Simulation summary

titanium molybdenum telluride (TiMoTe4) in #31; r2SCAN+rVV10; mean density of states in a window of roughly ±0.4 eV centred on E_F 0.625 states/eV per atom
Ga2S2Te in #109, neutral Ga interstitial (Ga_i), 30-atom supercell; GGA-PBEsol; maximum displacement of a host atom from its unrelaxed position 0.706 Å
GaAlNAs in P3m1, (11-20) surface, 5.3 Å film; GGA-PBEsol; specific surface energy 0.46 J/m²
NbW3SSe7 in #156, neutral antisite W on the Se sublattice (WSe) (site 7 of 7), supercell size: 36 atoms, reference: pure elements; rev-vdW-DF2; formation energy 4.74 eV
ZrGeSi4N8 in #6; vdW-DF-C09; conduction-band effective mass 0.74 m_e
Mg4GaBi in R-3m, (11-20) surface, 7.0 Å film; GGA-PBEsol; specific surface energy 0.69 J/m²
ZnLa2P2Te in P-6m2; RPBE; calculated minimum vertical band gap 1.641 eV
MgLiSn in F-43m, (110) surface, 6.7 Å film; GGA-PBEsol; specific surface energy 0.62 J/m²